Calculated properties

crystal  space group  case  method  remark  result
amorphous In-Ga-Zn oxide (In:Ga:Zn = 4:1:1)  -  O atom (bonded to 3 In and 1 Ga; 2.93 Å from the defect) at an O vacancy holding one H (charge +1; as H on metal; the missing O was bonded to 3 In and 1 Zn; nearest metals In at 2.0 Å, In at 2.2 Å, Zn at 2.3 Å, In at 2.4 Å and Zn at 3.2 Å)  r2SCAN meta-GGA  such values missed their lab check; a learned potential made the glass  ¹⁷O quadrupole coupling C_Q (eQV_zz/h) -3.05 MHz; electric-field-gradient (EFG) asymmetry η 0.57
a-SiO2 with an OH site density of 4.1 sites/nm²  -  full inhibitor layer of butanoic acid (bound by nPrCOOH + OH* → C4H7O2* + H2O), 1.45 nm² cell, 3.4 molecules per nm²  r²SCAN+rVV10  this method missed its lab check on layers' densities and losses; one patch of a glass that a learned potential made; the slab has a lower form  mean ΔE_rxn per molecule -0.02 eV; reaction energy for returning the most weakly bound molecule to the layer 0.01 eV
low-density amorphous InGaZnO4 (5.53 g/cm³)  -  O atom (bonded to 2 In and 1 Ga; to 3 In and 1 Ga without the defect; 1.74 Å from the defect) at interstitial H (charge -1; as a hydroxyl; nearest metals Zn at 2.4 Å, In at 2.5 Å, In at 2.5 Å, In at 2.6 Å and Ga at 2.9 Å)  r2SCAN meta-GGA  such values missed their lab check; a learned potential made the glass; it may ionize in a larger cell; metals trap two of the electrons, and in HSE06 such forms are almost never as stable as charge +1  ¹⁷O quadrupole coupling C_Q (eQV_zz/h) 2.41 MHz; electric-field-gradient (EFG) asymmetry η 0.34
aqueous ligand substitution [Ge(OH)4] + H4SiO4 → [Ge(H3SiO4)(OH)3] + H2O  -  ligand, in any protonation state: silicate  ωB97M-V/SMD//B3LYP-D4 with 12 explicit outer waters  not checked against measurements, and ωB97M-V/SMD's mean absolute error on binding constants is 1.8 log units  common logarithm of the reaction equilibrium constant at 25 °C 1.6; ΔrG° at 25 °C -9.4 kJ/mol
slab model of the orthorhombic Pca21 HfO2 (111) surface (free-standing, 4 cation layers)  -  polar axis c, bare  PBEsol on r²SCAN+rVV10 geometries  not checked against measurements; includes the effect of the field from its faces' net charge  slab energy in excess of the bulk crystal divided by the total area of both surfaces 1.386 J m⁻²; ΔE_tot w.r.t. the bulk P21/c phase 545.6 meV per cation
Al2O3/SiO2 on a (001)-oriented silicon substrate  -  mean line of the regular Si atoms inside the amorphous SiO2 on the channel's lower face in a stack  r²SCAN ΔSCF on HSE06 geometries  one small model of the interface; includes this model's interface dipole  binding-energy separation between the Si 2p core level and the VBM of Si (calibrated with one measured line) 103.06 eV
hydroxylated (010) face of beta-Ga2O3, bearing 5.8 terminal and 5.8 bridging OH per square nanometer, onto which 1.5 HF per square nanometer have been adsorbed  -  1.37 nm² cell  HSE06//r²SCAN+rVV10  -  shift of the vacuum level from the unmodified surface, relative to the potential deep in the slab 0.29 eV
AlN  -  bromine-on-nitrogen substitution (Br_N), charge +2, no free-carrier scattering, 1e20 defects/cm³  PBEsol (partly with r²SCAN force constants) + T-matrix and Boltzmann transport  the same calculation in r2SCAN missed its lab check on dopants that give free carriers; the defect's scattering is probably a little low  mean phonon-defect scattering rate at 2 THz (force-constant perturbation only) 0.26 ns⁻¹; mean phonon-defect scattering rate at 3 THz (force-constant perturbation only) 1.7 ns⁻¹; mean phonon-defect scattering rate at 4 THz (force-constant perturbation only) 7.9 ns⁻¹; mean phonon-defect scattering rate at 6 THz (force-constant perturbation only) 170 ns⁻¹; mean phonon-defect scattering rate at 8 THz (force-constant perturbation only) 150 ns⁻¹; mean phonon-defect scattering rate at 12 THz (force-constant perturbation only) 130 ns⁻¹
face-centred cubic rhodium (111) with a thin melt-quenched SiC cap layer  -  layer of 44 atoms per nm², mean of 2 samples, 100 Å² surface cell  LAK + Boltzmann transport  the same calculation in r2SCAN missed its lab check; a learned potential made the layer  1 − p, with p the Fuchs specularity parameter (0 for specular reflection) 0.873; thickness-normalized surface resistivity contribution, Δρ·t per surface, thick film 4.52 μΩ cm nm
free-standing α-PbO2-type (Pbcn) TiO2(001) slab with 3 cation layers  -  indexed on a 4.5 × 5.5 × 4.9 Å cell, bare  r²SCAN+rVV10  not checked against measurements  mean cation–anion bond length in cation layer 1 (numbered from the surface, average of the two faces) 1.886 Å; mean cation–anion bond length in cation layer 2 (numbered from the surface, average of the two faces) 1.942 Å
decomposition of surface-bound Ir(CH2CHCH2)3 to surface-bound Ir(CH2CHCH2)2(CH2CCH2) and hydrogen adatom on Ir(111)  -  -  harmonic transition-state theory on RPBE//rev-vdW-DF2  -  log10 kb (s⁻¹ per site, unit coverages) at 300 °C -4.1; log10 of the reaction probability per gas-surface collision at 300 °C -8.6
gas-phase reaction Hf(NMe2)3(SMe) → Hf(NMe2)3 + SMe  -  -  ωB97M-V//PBE0-D3(BJ)  not checked against measurements  bond-breaking enthalpy at 298 K 394.9 kJ/mol; G(products) − G(reactants) at 298 K and 1 bar 347 kJ/mol; G(products) − G(reactants) at 500 K and 1 bar 312 kJ/mol; G(products) − G(reactants) at 700 K and 1 bar 276 kJ/mol
clean Si(001)-(2×1) surface  -  band of the rock of SiH2 bonded to two Ge (one mode per cell) at the reacting site after the step SiH2(g) → SiH2* (at the two atoms of one dimer (bare Ge and bare Ge)), 2.4 nm² cell  DFT (PBEsol)  not checked against measurements; the product may have lower forms; rough, from few k-points  sum of the two in-plane components of the infrared intensity per cell 46 km/mol
gaseous Se(NMe2)2  -  name: bis(dimethylamido)selenium  ωB97X-D3(BJ)  -  net atomic charge of selenium in the Hirshfeld scheme 0.14 e; q_Hirshfeld per NMe2 ligand -0.07 e
electron-induced dipolar dissociation of gaseous FeCl2(CO)3 into Cl⁻ and FeCl(CO)3⁺  -  -  PBE0-D3(BJ)//ωB97X-D3(BJ)  not checked against measurements; a ground state's spin is unsure  thermodynamic threshold energy at 0 K 6.93 eV
[Ru(OH)3(H2O)3] (solvent: water)  -  octahedral, doublet  B3LYP-D4/C-PCM with no outer waters  -  highest harmonic vibrational frequency 3809 cm-1
surface reaction Al(N(CH3)2)F2(ads) → Al(N(CH3)2)F(ads) + F(ads) on NiAl(110) with Al/Ni termination  -  -  harmonic transition-state theory on rev-vdW-DF2  this method missed its lab check on barriers  log10 of the forward rate constant in s⁻¹ at 200 °C 5.3; log10 of the forward rate constant in s⁻¹ at 300 °C 6.8; log10 of the forward rate constant in s⁻¹ at 400 °C 7.8; log10 kb (s⁻¹ per site, unit coverages) at 300 °C 12.2; log10 of the reaction probability per gas-surface collision at 300 °C 0.0
bare cobalt (0001) substrate  -  band of the twist of CH2 bonded to C and S (mixed with the rock of CH3 bonded to C; the higher in wavenumber of 2 such; one mode per cell) at the reacting site after the step EtSH → SEt* + H* (EtSH dissociates at a bond to H), 0.8 nm² cell  rev-vdW-DF2  such values missed their lab check in r2SCAN+rVV10; the product may have lower forms  harmonic vibrational wavenumber ν̃ 1208 cm-1
Ru on S's site in free-standing monolayer 2H-WS2  -  -  r²SCAN+rVV10  -  charge state with the lowest formation energy at midgap EF 0.00 e
the reaction Ti(C2H4)Br3* → TiBr3* + C2H4* on Al-terminated γ-TiAl(110)  -  -  rev-vdW-DF2  this method missed its lab check  Ea from the adsorbed reactant 0.54 eV
GaAs  F-43m  ordered alloy formed by replacing 1 out of every 8 Ga atoms with Be, neutral Ga7BeAs8 cell of symmetry F-43m, in shear on (111) along [11-2], other stresses relaxed  DFT (PBEsol)  -  shear force per unit deformed area at 1.4% shear strain 0.41 GPa; shear force per unit deformed area at 3.5% shear strain 1.00 GPa; shear force per unit deformed area at 7% shear strain 1.89 GPa; shear force per unit deformed area at 10.5% shear strain 2.73 GPa; shear force per unit deformed area at 14% shear strain 3.45 GPa; shear force per unit deformed area at 17.5% shear strain 4.06 GPa
FeCl2(CO)⁻ + CO channel of dissociative attachment to FeCl2(CO)2 in the gas phase  -  -  PBE0-D3(BJ)//ωB97X-D3(BJ)  not checked against measurements  thermodynamic threshold energy at 0 K -1.84 eV
electron-impact ion-pair formation from gas-phase AlCl2(NCO) yielding AlCl2⁺ and NCO⁻  -  -  CCSD(T)//ωB97X-D3(BJ)  not checked against measurements  thermodynamic threshold energy at 0 K 9.46 eV
rutile SnO2  -  magnesium-on-tin substitution (Mg_Sn), charge -2, no free-carrier scattering, 1e20 defects/cm³  r²SCAN + T-matrix and Boltzmann transport  this method missed its lab check on dopants that give free carriers; the defect's scattering is probably a little low  mean phonon-defect scattering rate at 1.5 THz (force-constant perturbation only) 0.44 ns⁻¹; mean phonon-defect scattering rate at 2 THz (force-constant perturbation only) 1.6 ns⁻¹; mean phonon-defect scattering rate at 3 THz (force-constant perturbation only) 22 ns⁻¹; mean phonon-defect scattering rate at 4 THz (force-constant perturbation only) 53 ns⁻¹; mean phonon-defect scattering rate at 6 THz (force-constant perturbation only) 74 ns⁻¹; mean phonon-defect scattering rate at 8 THz (force-constant perturbation only) 75 ns⁻¹
the gas-phase reaction cyclo[C(CHCH3)CHCHCHCH] → cyclo[C(CCH2)CHCHCHCH] + H2  -  -  ωB97M-V//PBE0-D3(BJ)  not checked against measurements  enthalpy change for the reaction at 298 K 173.4 kJ/mol
amorphous In-Ga-Zn oxide (In:Ga:Zn = 1:3:6)  -  O atom (bonded to 3 Zn; 2.68 Å from the defect) at an O vacancy (charge +2; the missing O was bonded to 1 Ga and 3 Zn; nearest metals Zn at 2.2 Å, Ga at 2.5 Å, Zn at 2.6 Å, Zn at 2.7 Å and Zn at 3.4 Å)  r2SCAN meta-GGA  not checked against measurements; a learned potential made the glass; without the cell's charged background, about 0.2 eV higher per unit of positive charge; with the core hole its sign may differ  O 1s XPS binding energy shift (initial-state approximation) referenced to the mean of all O sites in the defect-free film -0.30 eV; initial-state ΔBE(O 1s) vs. the same atom without the defect 0.02 eV
the aqueous cleavage of the Si-C bond of Si(OH)3-CH2SiH3 (a cluster model of SiC or SiCO) by F⁻  -  3 further explicit waters, etchant at 1 mol/L, associative path  ωB97M-V/SMD//B3LYP-D4  this method missed its lab check; in ωB97M-V/SMD it lies below a neighboring minimum, so is no barrier from that side  first transition-state free energy referenced to the reactants at infinite separation (silicon–fluorine bond formation, 25 °C) 42.9 kJ/mol
W-for-Si substitution at the (011) twin interface in MnP-type NiSi  -  substituting for Si 0.9 Å from the boundary plane, one solute atom per 0.66 nm²  r2SCAN meta-GGA  not checked against measurements  segregation energy E_seg (zero: solute substituting in bulk NiSi, negative: bound) -0.05 eV
wurtzite-type Al0.75Sc0.25N with gallium substituted on 8.33% of the cation sites  -  (0001) film at -3% biaxial strain, one quasi-random Al32Sc12Ga4N48 cell, uniform polarization reversal through the layered hexagonal structure  DFT-LDA  -  c-axis spontaneous polarization, half the polarization change on switching 136.6 μC/cm²
thermal atomic layer deposition of rhodium on Rh(111) with rhodium acetylacetonate (Rh(acac)3) followed by O2 and then NH3  -  doses: 10 Pa for 2 s then 100 Pa for 10 s then 100 Pa for 10 s, with 5 s purges, acac: acetylacetonate  a mean-field microkinetic model on RPBE//rev-vdW-DF2 (worse than guessing on published processes)  this model missed its lab check; the model has no sink for the precursor's carbon, so any that stays limits growth; etching; that may be false, as this functional puts deposition too far uphill; the outcome rests on a by-product's vapour pressure, which is very unsure; etching may be this functional's error  net Rh growth per cycle at 400 °C -1.5 atoms/nm²
Co_1 on Ti(0001)  -  -  DFT (PBEsol)  the same calculation in r2SCAN+rVV10 missed its lab check on metal adatoms; the program warned about an electronic state; functionals disagree on its spin  Ead, free-atom reference (negative for exothermic adsorption) -5.768 eV
gas-phase reaction SnH(NMe2)3 → SnH(NMe2)2 + NMe2  -  -  ωB97M-V//PBE0-D3(BJ)  not checked against measurements  bond-breaking enthalpy at 298 K 247.6 kJ/mol; G(products) − G(reactants) at 298 K and 1 bar 188 kJ/mol; G(products) − G(reactants) at 500 K and 1 bar 146 kJ/mol; G(products) − G(reactants) at 700 K and 1 bar 104 kJ/mol